[hybrid DFT (HSE06)] Ti_Al substitutional defect in an Mo(110)/amorphous Al2O3/Mo(110) metal-insulator-metal stack, 2.6 Å from the electrode's outer plane at interface 1, at a site bonded to 4 O, 8.9×10¹³ per cm² (remark: one site in one model; another form of the defect shifts it differently; only its sign was checked against measurements): electron barrier shift (positive for an increase in effective work function) = -0.17 eV
[LAK] H on O's site in a stack of orthorhombic Hf0.5Zr0.5O2 between TiN(111) electrodes with 5.6 more O per nm², 1.9 Å from the electrode's outer plane at interface 1, at a site bonded to 2 Hf + 3 Ti, 6.3×10¹³ per cm² (remark: one site in one model; the oxide holds a little charge at the Fermi level; only its sign was checked against measurements): electron barrier shift (positive for an increase in effective work function) = 0.12 eV
[LAK] Al substituting for Hf in a TaN(001)/monoclinic HfO2(001)/TaN(001) stack, 3.2 Å from the electrode's outer plane at interface 1, in the monoclinic HfO2, at a site bonded to 1 N + 6 O, 7.5×10¹³ per cm² (remark: one site in one model; the defect moves or rebonds away from this site; includes another atom's leaving its site; includes a wider rearrangement of the stack; only its sign was checked against measurements): electron barrier shift (positive for an increase in effective work function) = 0.09 eV
[DFT (r2SCAN)] a C vacancy in a stack of monoclinic HfO2(001) between Ti3AlC(001) electrodes, 2.0 Å inside the electrode from interface 1, at a site bonded to 6 Ti, 7.5×10¹³ per cm² (remark: one site in one model; only its sign was checked against measurements): electron barrier shift (positive for an increase in effective work function) = 0.02 eV
[DFT (PBEsol)] C substituting for O in a TiN(001)/monoclinic ZrO2(010)/TiN(001) stack carrying 5.5 extra O atoms per nm², 0.8 angstrom from the electrode's outer atomic plane at interface no. 1, bonding partners 1 Ti and 2 Zr, 9.2×10¹³ per square centimetre (remark: one site in one model; the defect moves or rebonds away from this site; includes another atom's leaving its site; includes a wider rearrangement of the stack; only its sign was checked against measurements): electron barrier shift (positive for an increase in effective work function) = 0.12 eV
[LAK] interstitial B atom in a stack of amorphous SiO2 between two Ru(0001) electrodes, with 1.1 excess O atoms per nm², interface 1, 1.4 Å from the electrode's surface plane, 10.5×10¹³ /cm² (remark: one site in one model; only its sign was checked against measurements): electron barrier shift (positive for an increase in effective work function) = -0.34 eV
[LAK] O vacancy in a stack of monoclinic HfO2(010) sandwiched between Mo(110) electrodes, 2.2 angstrom from the electrode's outer atomic plane at interface no. 2, bonding partners 2 Hf and 1 Mo, 9.4×10¹³ per square centimetre (remark: one site in one model; only its sign was checked against measurements): electron barrier shift (positive for an increase in effective work function) = -0.02 eV
[DFT (r2SCAN)] a Ru vacancy in a stack of amorphous Al2O3 between Ru(0001) electrodes, in the electrode's outer plane at interface 1, at a site bonded to 1 O + 9 Ru, 10.5×10¹³ per cm² (remark: one site in one model; includes a wider rearrangement of the stack; only its sign was checked against measurements): electron barrier shift (positive for an increase in effective work function) = -0.07 eV
[DFT (r2SCAN)] F substituting for O in a TiN(001)/monoclinic HfO2(010)/TiN(001) stack carrying 7.5 extra O atoms per nm², 1.6 angstrom from the electrode's outer atomic plane at interface no. 1, bonding partners 1 Hf and 1 Ti, 9.4×10¹³ per square centimetre (remark: one site in one model; only its sign was checked against measurements): electron barrier shift (positive for an increase in effective work function) = -0.08 eV
[DFT (PBEsol)] O vacancy in a stack of amorphous Al2O3 sandwiched between TaN(001) electrodes, 2.1 angstrom from the electrode's outer atomic plane at interface no. 2, bonding partners 3 Al and 1 Ta, 8.0×10¹³ per square centimetre (remark: one site in one model; the defect moves or rebonds away from this site; another form of the defect shifts it differently; only its sign was checked against measurements): electron barrier shift (positive for an increase in effective work function) = 0.26 eV
[hybrid DFT (HSE06)] C on O's site in a stack of orthorhombic Hf0.5Zr0.5O2 between W(001) electrodes, in the electrode's outer plane at interface 1, at a site bonded to 2 Hf + 1 W, 7.5×10¹³ per cm² (remark: one site in one model; the defect moves or rebonds away from this site; only its sign was checked against measurements): electron barrier shift (positive for an increase in effective work function) = 0.00 eV
[hybrid DFT (HSE06)] a W vacancy in a stack of amorphous SiO2 between W(110) electrodes with 1.8 more O per nm², in the electrode's outer plane at interface 1, at a site bonded to 2 O + 8 W, 8.8×10¹³ per cm² (remark: one site in one model; only its sign was checked against measurements): electron barrier shift (positive for an increase in effective work function) = 0.08 eV